DFT results

Q: What does r2SCAN give for Mg5Si3 (space group No. 140)?
A: The interband ε2 (3 eV) is 26 and the interband ε2 (5 eV) is 4.6.

Q: What does r2SCAN give for NiCu2Al2 (space group C2/c)?
A: The interband ε2 (0.5 eV) is 56, the interband ε2 (0.75 eV) is 34, the interband ε2 (1 eV) is 33, the interband ε2 (1.25 eV) is 18, the interband ε2 (1.5 eV) is 12 and the interband ε2 (2 eV) is 12.

Q: What does r2SCAN give for RhRuNiTa (space group No. 47)?
A: The interband ε2 (3 eV) is 25 and the interband ε2 (5 eV) is 10.

Task: estimate the r2SCAN result for Ni4ErP2 (space group No. 136).
Answer: interband ε2 (3 eV) 9.8 and interband ε2 (5 eV) 7.7

Q: What does r2SCAN give for AgCuSb (space group No. 139)?
A: The interband ε2 (0.5 eV) is 44, the interband ε2 (0.75 eV) is 55, the interband ε2 (1 eV) is 29, the interband ε2 (1.25 eV) is 19, the interband ε2 (1.5 eV) is 15 and the interband ε2 (2 eV) is 16.

Task: estimate the r2SCAN result for A15 Fe.
Answer: interband ε2 (0.5 eV) 49, interband ε2 (0.75 eV) 24, interband ε2 (1 eV) 24, interband ε2 (1.25 eV) 23, interband ε2 (1.5 eV) 24 and interband ε2 (2 eV) 26

Q: What does r2SCAN give for Sn2ZnBa2 (space group No. 12)?
A: The interband ε2 (0.5 eV) is 12, the interband ε2 (0.75 eV) is 19, the interband ε2 (1 eV) is 15, the interband ε2 (1.25 eV) is 14, the interband ε2 (1.5 eV) is 16 and the interband ε2 (2 eV) is 16.

Q: What does r2SCAN give for BaPd2Ag10 (space group Fmmm)?
A: The interband ε2 (3 eV) is 5.9 and the interband ε2 (5 eV) is 4.0.

Task: estimate the r2SCAN result for Ga2Zn7Ag3 (space group No. 10).
Answer: interband ε2 (3 eV) 8.6 and interband ε2 (5 eV) 2.5

Q: What does r2SCAN+rVV10 give for Ag2PS5 (space group No. 8)?
A: The interband ε2 (3 eV) is 1.7 and the interband ε2 (5 eV) is 6.2.

Task: estimate the r2SCAN result for Al9Ni2Ba (space group No. 191).
Answer: interband ε2 (0.5 eV) 52, interband ε2 (0.75 eV) 28, interband ε2 (1 eV) 20, interband ε2 (1.25 eV) 31, interband ε2 (1.5 eV) 34 and interband ε2 (2 eV) 35

Task: estimate the r2SCAN result for TiP (space group No. 194).
Answer: interband ε2 (0.5 eV) 41, interband ε2 (0.75 eV) 41, interband ε2 (1 eV) 33, interband ε2 (1.25 eV) 31, interband ε2 (1.5 eV) 33 and interband ε2 (2 eV) 17

Q: What does r2SCAN give for Ni5Mg6 (space group No. 71)?
A: The interband ε2 (3 eV) is 18 and the interband ε2 (5 eV) is 3.2.

Task: estimate the r2SCAN result for Cu2PdNi (space group No. 123).
Answer: interband ε2 (0.5 eV) 78, interband ε2 (0.75 eV) 45, interband ε2 (1 eV) 39, interband ε2 (1.25 eV) 33, interband ε2 (1.5 eV) 28 and interband ε2 (2 eV) 18

Task: estimate the r2SCAN result for Zn3Ni (space group No. 139).
Answer: interband ε2 (3 eV) 21 and interband ε2 (5 eV) 8.3

Task: estimate the r2SCAN+rVV10 result for La3SbP2 (space group Immm).
Answer: interband ε2 (0.5 eV) 10, interband ε2 (0.75 eV) 10, interband ε2 (1 eV) 9.8, interband ε2 (1.25 eV) 9.2, interband ε2 (1.5 eV) 9.0 and interband ε2 (2 eV) 8.6

Task: estimate the r2SCAN result for Bi2Pt2Pd3 (space group No. 12).
Answer: interband ε2 (3 eV) 14 and interband ε2 (5 eV) 7.7

Task: estimate the r2SCAN result for PaFe3B (space group Pm-3m).
Answer: interband ε2 (0.5 eV) 3.7, interband ε2 (0.75 eV) 10, interband ε2 (1 eV) 27, interband ε2 (1.25 eV) 32, interband ε2 (1.5 eV) 27 and interband ε2 (2 eV) 24

Task: estimate the r2SCAN result for Zn2MgCa4 (space group No. 166).
Answer: interband ε2 (0.5 eV) 128, interband ε2 (0.75 eV) 46, interband ε2 (1 eV) 25, interband ε2 (1.25 eV) 17, interband ε2 (1.5 eV) 10 and interband ε2 (2 eV) 6.1

Task: estimate the r2SCAN result for InPd2Mg2Sc5 (space group No. 127).
Answer: interband ε2 (0.5 eV) 79, interband ε2 (0.75 eV) 43, interband ε2 (1 eV) 33, interband ε2 (1.25 eV) 19, interband ε2 (1.5 eV) 17 and interband ε2 (2 eV) 15

Task: estimate the r2SCAN result for Rh4TiLa2Si3 (space group No. 115).
Answer: interband ε2 (3 eV) 16 and interband ε2 (5 eV) 9.0

Q: What does r2SCAN give for Ga3Ru4V (space group No. 139)?
A: The interband ε2 (0.5 eV) is 18, the interband ε2 (0.75 eV) is 17, the interband ε2 (1 eV) is 18, the interband ε2 (1.25 eV) is 20, the interband ε2 (1.5 eV) is 30 and the interband ε2 (2 eV) is 30.

Q: What does r2SCAN give for CaCuAg (space group P21/c)?
A: The interband ε2 (3 eV) is 5.6 and the interband ε2 (5 eV) is 3.3.

Q: What does r2SCAN give for RhFe2Ti (space group No. 216)?
A: The interband ε2 (0.5 eV) is 51, the interband ε2 (0.75 eV) is 43, the interband ε2 (1 eV) is 64, the interband ε2 (1.25 eV) is 44, the interband ε2 (1.5 eV) is 32 and the interband ε2 (2 eV) is 28.

Task: estimate the r2SCAN result for RuFeTaSc (space group No. 99).
Answer: interband ε2 (0.5 eV) 39, interband ε2 (0.75 eV) 29, interband ε2 (1 eV) 28, interband ε2 (1.25 eV) 27, interband ε2 (1.5 eV) 25 and interband ε2 (2 eV) 22

Task: estimate the r2SCAN result for Rh3BaSi2 (space group No. 191).
Answer: interband ε2 (3 eV) 8.4 and interband ε2 (5 eV) 5.9

Task: estimate the r2SCAN result for Sn2GaMg6 (space group No. 71).
Answer: interband ε2 (3 eV) 25 and interband ε2 (5 eV) 4.1

Task: estimate the r2SCAN result for Mg2LaCa (space group No. 123).
Answer: interband ε2 (3 eV) 7.9 and interband ε2 (5 eV) 4.0

Q: What does r2SCAN give for InAg6Mg (space group No. 123)?
A: The interband ε2 (3 eV) is 7.2 and the interband ε2 (5 eV) is 3.1.

Q: What does r2SCAN give for Ni4Hf2ScGe4 (space group No. 71)?
A: The interband ε2 (0.5 eV) is 28, the interband ε2 (0.75 eV) is 25, the interband ε2 (1 eV) is 22, the interband ε2 (1.25 eV) is 24, the interband ε2 (1.5 eV) is 22 and the interband ε2 (2 eV) is 19.

Task: estimate the r2SCAN result for Au4In3Sb (space group Pmm2).
Answer: interband ε2 (3 eV) 8.0 and interband ε2 (5 eV) 3.9

Task: estimate the r2SCAN result for Ba3Mg7Ga4 (space group C2/m).
Answer: interband ε2 (0.5 eV) 71, interband ε2 (0.75 eV) 45, interband ε2 (1 eV) 35, interband ε2 (1.25 eV) 29, interband ε2 (1.5 eV) 26 and interband ε2 (2 eV) 16